Computed values

Compound & Space group & Case & Functional & Remark & Result \\
\hline
GeBi₂Sb₂Te₇ & P3m1, trigonal & (0001) biaxial strain, ε_∥ = +1.5%, ε_⊥ = 0 & rev-vdW-DF2 & doubtful: the gap is so narrow that the bands may be inverted & harmonic mean of the directional hole effective masses 0.084 m_0 \\
ScInN2 & P4/mmm & - & PBE & doubtful & harmonic mean of the directional hole effective masses 0.542 m_0 \\
NaBiS2 & I41/amd & - & PBEsol & - & harmonic mean of the directional hole effective masses 0.130 m_0 \\
ordered In₀.₂₅Ga₀.₇₅Se₀.₅S₀.₅ & P3m1, trigonal & 4 GPa & PBE+D4 & - & harmonic mean of the directional hole effective masses 0.271 m_0 \\
hafnium silicate (HfSiO₄) & Cmmm, orthorhombic & - & PBEsol+U & - & harmonic mean of the directional hole effective masses 1.649 m_0 \\
ordered LiBr₀.₇₅Cl₀.₂₅ & Pm3̄m, cubic & strained +1.12% in shear between [001] and [110] & r²SCAN & - & harmonic mean of the directional hole effective masses 1.019 m_0; strain energy E_s 0.202 meV atom⁻¹; τ_shear 0.245 GPa \\
RbAlO2 & Fd-3m & +1.6% biaxial strain in the (111) plane & PBE & doubtful & harmonic mean of the directional hole effective masses 1.549 m_0 \\
ordered Ga₀.₈In₀.₂N & R3̄m, rhombohedral & (0001) biaxial strain, ε_∥ = +1%, ε_⊥ = 0 & PBEsol & - & harmonic mean of the directional hole effective masses 0.641 m_0; strain energy E_s 3.398 meV atom⁻¹; direction-averaged in-plane stress σ_ip (positive for tension) 5.299 GPa \\
ordered ZnS₀.₅Se₀.₅ & P3m1, trigonal & - & r²SCAN & - & harmonic mean of the directional hole effective masses 0.400 m_0 \\
ZnCd₂Cl₆ & C2/m, monoclinic & +0.8% biaxial strain parallel to (010) & PBE+D3(BJ) & doubtful & harmonic mean of the directional hole effective masses 2.001 m_0 \\
ordered Mg₀.₄Zn₀.₆S₀.₈Se₀.₂ & R3m, rhombohedral & +4.5% biaxial strain parallel to (0001) & PBEsol & - & harmonic mean of the directional hole effective masses 0.500 m_0; strain energy E_s 29.11 meV atom⁻¹; direction-averaged in-plane stress σ_ip (positive for tension) 4.713 GPa \\
B₂NP & P4̄m2, tetragonal & - & PBEsol & doubtful: the gap is so narrow that the bands may be inverted & harmonic mean of the directional hole effective masses 0.243 m_0 \\
cesium arsenide (Cs₃As) & Fm3̄m, cubic & - & mBJ & - & harmonic mean of the directional hole effective masses 1.024 m_0 \\
PbSiN₂ & P3m1, trigonal & - & PBE+rVV10L & - & harmonic mean of the directional hole effective masses 0.433 m_0 \\
Sr₂GeTiO₆ & P3̄m1, trigonal & - & PBEsol & - & harmonic mean of the directional hole effective masses 1.723 m_0 \\
ZrSi₅N₈ & Pm, monoclinic & - & GFN1-xTB (tight binding) & - & harmonic mean of the directional hole effective masses 2.107 m_0; G_VRH 52.47 GPa; modulus of elasticity (Hill average) 141.3 GPa; ν_H 0.346; v_L (polycrystal) 8.111 km s⁻¹ \\